Computed values

crystal & system & theory & remark & result \\
\hline
amorphous SiO$_{2}$ surface at a coverage of 4.1 Si-CH$_{3}$ groups per nm² & surface Si atom (bonded to 2 O and C, and to O of the adsorbate; 0.1 Å below the adsorbate-free surface's top heavy atom) beside intact adsorbed OH, coverage 0.69 per nm² & r2SCAN ΔSCF on r2SCAN+rVV10 geometries & its lab check passed, but had no case like this; one small patch, and a learned potential made the glass; at best metastable, as a reacted form is lower; a bond of the surface opens & core-level Si 2p3/2 binding energy (from the vacuum level of the adsorbate-free surface, calibrated to one measured line) 107.18 eV; core-level Si 2p3/2 binding-energy shift (relative to the substrate's own line) -0.91 eV; initial-state part of the Si 2p3/2 shift (relative to the substrate's own line) -1.02 eV; final-state (screening) part of the Si 2p3/2 shift (relative to the substrate's own line) 0.11 eV \\
a-As$_{2}$Se$_{3}$ & reaction As-Se + HF → As-F + H-Se of one molecule with one As-Se bond, at the bond with the lowest transition state found & r2SCAN on r2SCAN+rVV10 geometries & barely checked against measurements; a learned potential made the glass; probably about 0.2 eV too low, to judge by coupled cluster on molecules & activation barrier (from the molecule's lowest state beside the bond) 0.82 eV \\
reactant complex for gas-phase oxidative addition of Cl2 to RhCl3 to give RhCl5 & singlet state & ωB97X-D3(BJ) & - & total Hirshfeld charge on the first reactant's atoms -0.20 e \\
dissociation of adsorbed MoO$_{2}$Br$_{2}$ into adsorbed MoO$_{2}$Br and adsorbed Br on the Si-terminated (110) surface of Mo$_{3}$Si precovered with 7.4 Br per nm² & 1.35 nm² cell & r2SCAN+rVV10//rev-vdW-DF2 & the same calculation in rev-vdW-DF2 missed its lab check on clean surfaces' barriers; only an estimate, as no saddle converged; it binds differently on the clean surface & energy of the transition state less that on the clean surface, both relative to the gas 3.99 eV \\